First-principles data

* WMoIrAg [Pmm2], neutral vacant Ag site (next to 4 Ag, 2 Mo and 6 W), 32-atom supercell: DFT-PBEsol DOS near EF (about ±0.4 eV) 0.772 states/eV per atom
* HfIn2, (001)-cut slab, ~13 Å thick, outermost In replaced by Al: N12 DOS near EF (about ±0.2 eV) 0.418 states/eV per atom
* Zr8Al4CN3 [P-3m1], F atom occupying a N lattice site (site 2 of 2), 1 in every 9 substituted: DFT-r2SCAN a-axis length 3.265 angstrom, cell parameter along the c axis 28.93 angstrom, average distance from the dopant site to its 6 nearest neighbors 2.397 angstrom, volumetric strain based on volume per atom 0.321 %
* Ag3Cu [P4/mmm], (110) facet, 6.0 Å thick: DFT-r2SCAN work function φ 4.28 eV
* La2Sn2O7 (lanthanum stannate) [Fd-3m], Sc atom occupying a Sn lattice site, 1 in every 8 substituted: r2SCAN+D3(BJ)-ATM (remark: doubtful: it includes the strain energy of another functional's geometry) substitution energy E_sub -2.36 eV
* Ge10Si5C [P1]: r2SCAN+SOC DOS near EF (about ±0.4 eV) 0.047 states/eV per atom
* LaAuZn2In [I-4m2]: DFT-r2SCAN DOS near EF (about ±0.2 eV) 0.640 states/eV per atom
* Ta4CuGa [I422], neutral vacant Cu site, 24-atom simulation cell, with respect to the elemental phases: DFT-r2SCAN ΔEf 2.42 eV
* Cs2PbCl2Br2 [I4/mmm], (100) facet, 5.6 Å thick: HISS IP 6.43 eV
* Ga2SSe2 [Cc], neutral S vacancy, 30-atom cell: evGW0@r2SCAN calculated max. energy gap near EF 2.850 eV, calculated electronic gap between occupied and empty levels 2.850 eV
* LaTaN2O [Pmc21]: MACE-MPA-0 (machine-learned potential) VRH shear modulus G 96.47 GPa, VRH Young's modulus 243.5 GPa, Hill-averaged Poisson ratio 0.262, polycrystalline longitudinal sound velocity 5.797 km s⁻¹, transverse acoustic velocity vT in polycrystalline form 3.291 km s⁻¹, elastic-constant Debye temperature TD 456.7 K
* Sn3SiGe4C8 [Fmm2]: PET-OMat-S (machine-learned potential) E_f 0.48 eV atom⁻¹
* Ru2RhCo3Al6 [P1], Ga atom occupying a Co lattice site (site 1 of 3), 1 in every 9 substituted: DFT-r2SCAN (remark: doubtful: the cells may be in different spin or electronic states, so their differences needn't come from the stated change) volumetric strain based on volume per atom 1.917 %
* Sc3Cu4Si2 [P-62m], neutral Cu-on-Si antisite, 27-atom supercell: DFT-r2SCAN average outward displacement of the defect's nearest neighbors 0.028 angstrom, maximum atomic displacement in the host lattice 0.091 angstrom
* Ag2Cr2TiSe6 [P-31m], (10-10) facet, 16.3 Å thick: DFT-r2SCAN average nearest-neighbour interatomic distance 2.542 angstrom, separation of the film's two opposite outermost atomic planes 15.04 angstrom, closest atom–atom distance 2.410 angstrom
* Hf3Pd5 [P4/mmm], (110) surface, 12.0 Å film: DFT-HSE06 DOS near EF (about ±0.2 eV) 0.390 states/eV per atom
* Sr5AgZn4 [P4/mmm], (110) facet, 10.7 Å thick: DFT-HSE06 work function φ 2.65 eV
* Be3Nb [R-3m], W atom occupying a Nb lattice site (16-fold site), 1 in every 12 substituted: LAK (remark: doubtful: the average over energy may be far from the value at the Fermi level itself, and can even change the other way) DOS near EF (about ±0.4 eV) 0.252 states/eV per atom
* ScAuCuGa [F-43m], Ag atom occupying a Cu lattice site, 1 in every 8 substituted: r2SCAN+SOC DOS near EF (about ±0.4 eV) 0.332 states/eV per atom
* Sr4BiTe2Br [I4/mmm]: AM05 (remark: doubtful) me* 0.32 m₀
* Co2Hf3Si4 [C2/m], (110) facet, 7.1 Å thick: DFT-HSE06 calculated E_gap 0.00 eV
* chalcopyrite copper aluminium disulphide, Au atom occupying an Al lattice site, 1 in every 8 substituted: DFT-HSE06 (remark: doubtful: a missing or small moment may come from starting with too little spin, or none) total spin moment per cell 0.000 Bohr magnetons, largest local spin magnetic moment μ_spin 0.000 Bohr magnetons
* CaIrPtSi2 [Cmme], Ru atom occupying an Ir lattice site, 1 in every 6 substituted: DFT-r2SCAN a-axis length 5.848 angstrom, lattice parameter b 5.850 angstrom, cell parameter along the c axis 9.942 angstrom, average distance from the dopant site to its 4 nearest neighbors 2.380 angstrom, volumetric strain based on volume per atom 0.129 %
* Nb6WRh [I4/mmm], Ni atom occupying a Rh lattice site, 1 in every 4 substituted: DFT-r2SCAN a-axis length 4.580 angstrom, cell parameter along the c axis 13.05 angstrom, average distance from the dopant site to its 8 nearest neighbors 2.777 angstrom, volumetric strain based on volume per atom -0.352 %
* InGaAl4As6 [P3m1], neutral Al-on-As antisite (site 2 of 6), 48-atom simulation cell, with respect to the elemental phases: DFT-r2SCAN (remark: doubtful) ΔEf 3.80 eV
* Y4ScAu5 [P4/mmm], (110) surface, 9.9 Å film: vdW-DF3-opt2 (remark: doubtful: it includes the strain energy of another functional's geometry) γ_surf 1.20 J/m^2
* WMo2SSe5 [Cm], 2D sheet, 1-layer: DFT (LDA) (remark: doubtful) conduction band minimum below the vacuum level 4.11 eV
* Pd2Ni [Immm]: DFT-PBEsol volume per atom 13.3 Å3/atom
* InGa3N2As2 [R3m], C atom occupying a N lattice site (next to 3 Ga and 1 In), 1 in every 8 substituted: DFT-r2SCAN a-axis length 3.622 angstrom, cell parameter along the c axis 37.44 angstrom, average distance from the dopant site to its 4 nearest neighbors 2.119 angstrom, volumetric strain based on volume per atom -0.684 %
* Ba2Pt4Ga3Sn [P-4m2], neutral Sn-on-Pt antisite (site 2 of 3), 30-atom cell: DFT-r2SCAN average outward displacement of the defect's nearest neighbors 0.158 angstrom, maximum atomic displacement in the host lattice 0.171 angstrom
* YAu4 [C2/m], Cd substituting for Au, 1 in 24: DFT-HSE06 substitution energy E_sub 0.17 eV
* Ca2Zn3Al [P63/mmc]: DFT-r2SCAN DOS near EF (about ±0.4 eV) 0.371 states/eV per atom